Computed values

At the PBEsol level, the (110) tetragonal Ru-Ni-Cu-Al compound RuNi2Cu2Al5 surface in P4/mmm, #123 (film 6.3 angstroms in thickness) shows a surface energy of 1.71 J/m^2.
According to HSE06, a tellurium atom occupying an arsenic lattice site (site 1 of 2) in monoclinic B5N3As2 in Cm, #8 (sublattice concentration 1/6) (remark: doubtful: it includes the strain energy of another functional's geometry) has an energy of substitution of 4.70 eV.
At the PET-OMAD-S (machine-learned potential) level, a neutral aluminum vacancy (next to 9 Al and 3 Cu) in triclinic Ti-Cu-Al compound TiCuAl2 in P1, #1 (36-atom supercell, referenced to the pure elements) shows a defect formation energy of 1.05 eV.
At the BEEF-vdW level, the (001) facet of monoclinic calcium tungsten oxide (Ca2WO5) in C2, #5 (film 5.4 angstroms in thickness) shows an ionization potential (IP) of 5.44 eV.
At the r2SCAN level, a neutral carbon vacancy (next to 1 Mo, 2 Ti and 3 Zr) in monoclinic zirconium titanium molybdenum carbide (Zr2TiMoC4) in C2/m, #12 (32-atom supercell) shows a density of electronic states g(E) within roughly 0.4 eV on either side of the Fermi level of 0.291 states/eV per atom.
According to PBEsol+DMFT, the (100) facet of tetragonal yttrium manganese palladium silicide (YMnPdSi2) in I-4m2, #119 (film 4.0 angstroms in thickness) has a largest long-lived d-shell local moment in the paramagnetic state of 3.531 Bohr magnetons and a largest instantaneous d-shell moment m_inst of 3.669 Bohr magnetons.
According to r2SCAN, a vanadium atom occupying a molybdenum lattice site (8-fold site) in rhombohedral Nb-W-Mo-Co compound Nb3WMo2Co7 in R3m, #160 (sublattice concentration 1/8) (remark: doubtful: the average over energy may be far from the value at the Fermi level itself, and can even change the other way) has a density of electronic states g(E) within roughly 0.4 eV on either side of the Fermi level of 1.176 states/eV per atom.
At the HSE06 level, monoclinic strontium silver zirconium sulfide (Sr2Ag2ZrS5) in C2/m, #12 shows a V/N of 22.6 A^3/atom.
At the SOGGA level, rhombohedral Ni-Cu-Al compound NiCuAl2 in R3m, #160 shows a calculated band-gap energy of 0.00 eV.
At the r²SCAN+D3(BJ) level, a phosphorus atom occupying an oxygen lattice site (site 1 of 3) in trigonal barium tantalum oxide (Ba5Ta4O15) in P-3m1, #164 (sublattice concentration 1/15) shows an energy of substitution of 7.31 eV.
At the r2SCAN level, a platinum atom occupying a manganese lattice site in B2 NiMn (sublattice concentration 1/16) shows a lattice constant a of 2.918 Å, an average bond length at the dopant site (8 nearest neighbors) of 2.603 Å and a relative change in mean atomic volume of -0.159 %.
At the HSE06 level, an arsenic atom occupying a copper lattice site in rhombohedral perovskite LaCuO3 (12.5% As doping) shows a density of electronic states g(E) within roughly 0.4 eV on either side of the Fermi level of 0.061 states/eV per atom.
According to HSE06, the (100) surface of TaMo6 in I4/mmm (6.3 Å film) (remark: doubtful: the cells may differ in a second way, such as a distortion that only some of them made, so their differences needn't come from the stated change) has a density of electronic states g(E) within roughly 0.2 eV on either side of the Fermi level of 0.668 states/eV per atom.
According to LDA, the (11-20) surface of Fe6Co in R-3 (10.5 Å film) has a work function Φ of 4.34 eV.
At the rev-vdW-DF2 level, a film, in (101) orientation, of Sr-Ag-In compound Sr2Ag2In (thickness: approx. 9 Å, indexing: ordered cell, substitution: Na for outermost Sr) shows a work function Φ of 3.07 eV.
According to r2SCAN, a neutral aluminum-on-platinum antisite in orthorhombic Ba-Pt-Al compound BaPtAl2 in Cmcm, #63 (32-atom supercell, referenced to the pure elements) has a defect formation energy of 2.48 eV.
According to PET-OMat-S (machine-learned potential), tetragonal Nb-Cr-Co compound Nb2CrCo in P4/mmm, #123 has a C44 of 46.07 GPa, a Hill-averaged Poisson ratio of 0.362, a vL (polycrystal) of 5.612 km s⁻¹, a shear sound speed (polycrystalline) of 2.607 km s⁻¹ and a Debye temperature ΘD from the average sound velocity of 357.1 K.
At the MACE-MPA-0 (machine-learned potential) level, the (101) surface of Sc5Ru4In in P4/mmm (12.6 Å film) shows a surface energy of 1.87 J/m^2.
According to r2SCAN, tetragonal La8Si5As in I-4, #82 has a lattice constant a of 9.326 Å and a unit cell dimension c of 9.319 Å.
According to PBEsol, Ta6VFe in I4/mmm has a V/N of 16.1 A^3/atom.
According to PBEsol, the (110) tetragonal Fe-Ni compound FeNi2 surface in I4/mmm, #139 (film 7.0 angstroms in thickness) has a density of electronic states g(E) within roughly 0.2 eV on either side of the Fermi level of 1.073 states/eV per atom, a spin polarisation near the Fermi level of -66.76 % and a maximum spin magnetic moment on a single atom of 2.945 Bohr magnetons.
At the HISS level, Co substituting for Ti in 1T-TiTe2 in P-3m1 (1 in 9) shows a density of electronic states g(E) within roughly 0.4 eV on either side of the Fermi level of 0.161 states/eV per atom.
According to optPBE-vdW, monoclinic copper aluminum nickel oxide (Cu4Al7NiO16) in P2/m, #10 (far configuration) (remark: doubtful: it includes the strain energy of another functional's geometry) has a pair interaction energy E_int (negative values indicate attraction) of -0.095 eV.
At the PBEsol+DMFT level, an aluminum atom occupying a nickel lattice site in tetragonal Co-Ni-Ag compound Co2NiAg in P4/mmm, #123 (sublattice concentration 1/8) shows a largest long-lived d-shell local moment in the paramagnetic state of 1.562 Bohr magnetons and a largest instantaneous d-shell moment m_inst of 1.838 Bohr magnetons.
According to PET-OMat-S (machine-learned potential), monoclinic hafnium niobium titanium carbide (Hf2Nb3TiC6) in C2/m, #12 has a frequency of the lowest Γ-point optical mode (negative values denote imaginary frequencies) of 121.5 cm⁻¹.
According to r2SCAN, a cadmium atom occupying a silicon lattice site in cubic manganese iron silicide (MnFe2Si) in Fm-3m, #225 (sublattice concentration 1/8) has a density of electronic states g(E) within roughly 0.4 eV on either side of the Fermi level of 0.904 states/eV per atom, a spin polarisation near the Fermi level of -31.24 %, a total spin moment per cell of 50.94 Bohr magnetons and a maximum spin magnetic moment on a single atom of 2.727 Bohr magnetons.
At the vdW-DF-C09 level, a niobium atom occupying an iridium lattice site in orthorhombic copper nickel iridium sulfide (CuNiIrS4) in Imma, #74 (sublattice concentration 1/4) (remark: doubtful: it includes the strain energy of another functional's geometry) shows an energy of substitution of -2.07 eV.
At the SCAN level, orthorhombic RbKC2O2 in Cmcm, #63 (remark: doubtful: it includes the strain energy of another functional's geometry) shows an energy relative to the composition-weighted average of KCO and RbCO in their I4/mmm forms of 7.035 meV/atom.
At the PBEsol+DMFT level, Sr4RuGaO8 in Cmmm (remark: not the ground state) shows a largest long-lived d-shell local moment in the paramagnetic state of 2.343 Bohr magnetons and a largest instantaneous d-shell moment m_inst of 2.659 Bohr magnetons.
According to PBEsol, rhombohedral Sc2S3 (scandium(III) sulfide) in R-3c, #167 has a calculated minimum direct band gap of 1.599 eV. Measurements on Sc2S3 (Fddd) find a band gap of 2.8 eV.
At the PBEsol level, orthorhombic Cs2RbTaS2Se2 in Fmm2, #42 shows a bulk modulus of 16 GPa.
At the PBEsol level, rhombohedral Ca4N2ClI in R-3m, #166 shows a calculated band-gap energy of 2.12 eV.